DFT results

Formula; Space group; expt.; Functional; Shear modulus [GPa]; Tensile modulus [GPa]
Zr3Co2Ge3; Cmcm, orthorhombic; -; DFT-r2SCAN; 87; 218
arsenopyrite-type RuSbS; -; -; DFT-r2SCAN; 97; 237
SrMn23F48; P1, triclinic; -; r2SCAN+U; 24; 65
TiW; Cmmm; -; DFT-r2SCAN; 56; 154
Sc7Ni2Te2; Imm2, orthorhombic; -; DFT-r2SCAN; 39; 101
Pd20Hg3P6; Fm-3m; -; DFT-r2SCAN; 34; 96
KNa3WO5; C2/m; -; DFT-r2SCAN; 26; 67
hexagonal NbB2; -; Young's modulus 637.43 GPa (293 K); DFT (LDA); 224; 544
ScZrGe4; Amm2; -; DFT-r2SCAN; 73; 176
β-As2Te3; -; -; r2SCAN+D4; 21; 52
ZrGaAl2; I4/mmm, tetragonal; -; DFT-r2SCAN; 87; 206
YZr2N3; I4/mmm, tetragonal; -; DFT (LDA); 169; 412
LiMg2GaTe4; I-42m; -; r2SCAN+rVV10; 13; 36
WC-type ZrSe; P-6m2; -; DFT-r2SCAN; 77; 193
Sr3Al3N5; P-1; -; r2SCAN+rVV10; 58; 149
rock-salt HgPo; -; -; r2SCAN+rVV10; 17; 46